Simulation summary

Q: What does HSE06-D3(BJ)//r2SCAN+rVV10 give for the reaction Ge-H* + aniline → Ge-NHPh* + H2 on Si0.5Ge0.5(100), with OH on each dimer's Si and H on its Ge, on alternate sides of the row (1.22 nm² cell) (remark: not checked against measurements; one random arrangement of the alloy)?
A: The reaction energy from the separated reactants to the adsorbed products is -0.37 eV, the ΔE_rxn (separated reactants → separated products) is -0.26 eV and the E_des of the gaseous product is 0.11 eV.

Q: What does rev-vdW-DF2//r2SCAN+rVV10 give for the reaction [C2H2N3]* + Ru(EtCp)2 → EtCp* + [C2H2N3]Ru(EtCp) (Ru(EtCp)2 = bis(ethylcyclopentadienyl)ruthenium) at a full inhibitor layer of 1,2,4-triazole (bound by triazole + OH* → C2H2N3* + H2O; 3.4 per nm²) on amorphous SiO2 with 4.1 OH/nm² (1.45 nm² cell) (remark: not checked against measurements; one patch of a glass that a learned potential made; the slab has a lower form)?
A: The ΔE_rxn (separated reactants → separated products) is 2.24 eV.

Task: estimate the optB88-vdW//rev-vdW-DF2 result for CHCHCH(ads) → C2H2(ads) + CH(ads) on Al-terminated theta-CuAl2(001) (remark: not checked against measurements).
Answer: reaction energy E_rxn, non-interacting separate adsorbates 0.07 eV

Q: What does rev-vdW-DF2//r2SCAN+rVV10 give for the etch step *CuBr + *Br → CuBr2(g) (the Cu is an adatom, and takes Br from the terrace) on Cu(111) with 4.6×10¹⁴ Br/cm² on its terrace (0.88 nm² cell) (remark: not checked against measurements)?
A: The ΔE_rxn before desorption of the products is -0.37 eV and the E(adsorbed product, lowest form found) − E(reactant state) is -0.52 eV.

Q: What does optB88-vdW//rev-vdW-DF2 give for the reaction WCl6* + Al* → WCl5* + AlCl* on W(110) (remark: this method puts whole depositions too far uphill)?
A: The reaction energy E_rxn, non-interacting separate adsorbates is -3.65 eV.

Q: What does r2SCAN+rVV10 give for the etch step *OH + *OH → *O + H2O(g) (H2O forming from OH and a neighbouring OH; once the site has reacted with 2 HBr) on bare α-Al2O3(0001) (1.37 nm² cell) (remark: not checked against measurements; may include halogens' moves to other cations; other bonds change too; the initial surface may have a lower form)?
A: The reaction energy (to the separated products, at the best site found) is 2.84 eV.

Q: What does rev-vdW-DF2 give for the splitting of surface-bound CHOH into surface-bound COH and one hydrogen adatom on the (001) face of beta-Mo2N terminated by molybdenum and nitrogen (remark: not checked against measurements; the program warned about an electronic state)?
A: The reaction energy E_rxn, non-interacting separate adsorbates is -0.55 eV.

Task: estimate the r2SCAN+rVV10//rev-vdW-DF2 result for the dissociation of adsorbed CH3CH to adsorbed CH2CH and H on Sc/Si-terminated ScSi(010) (unit cell with c < a < b) (remark: not checked against measurements).
Answer: reaction energy E_rxn, non-interacting separate adsorbates -0.40 eV

Q: What does RPBE//rev-vdW-DF2 give for SiBr2I2* → SiBrI2* + Br* on the Si-terminated tetragonal WSi2(112) surface (remark: not checked against measurements; an adsorbate has partly split; a pose with a barely broken bond is lower)?
A: The reaction energy E_rxn, non-interacting separate adsorbates is -1.14 eV.

Q: What does HSE06-D3(BJ)//r2SCAN+rVV10 give for the ligand transfer F* + AlH(CH3)2 → H* + AlF(CH3)2, which hands H to a top Hf atom (originally bonded to 5 F and 3 O) on fluorinated m-HfO2(-111) with 18.3 F/nm² (1.31 nm² cell) (remark: not checked against measurements; other bonds change too; the starting site has a lower form; the surface is metastable, as it has a lower form)?
A: The ΔE_rxn (separated reactants → separated products) is -0.17 eV, the energy of the adsorbed products relative to the separated reactants, before desorption is -2.58 eV and the desorption energy of the volatile product is 2.41 eV.

Task: estimate the r2SCAN+rVV10//rev-vdW-DF2 result for CHNH(ads) → CNH(ads) + H(ads) on hexagonal MoSi2(10-11) (Si termination) (remark: not checked against measurements).
Answer: reaction energy E_rxn, non-interacting separate adsorbates 0.26 eV

Task: estimate the r2SCAN+rVV10//rev-vdW-DF2 result for *RhF6 + *B → *RhF5 + *BF on Rh(111) (remark: this method puts whole depositions too far uphill; the energy of spin polarization is rev-vdW-DF2's; the slab's lower magnetic state isn't used).
Answer: reaction energy E_rxn, non-interacting separate adsorbates -3.47 eV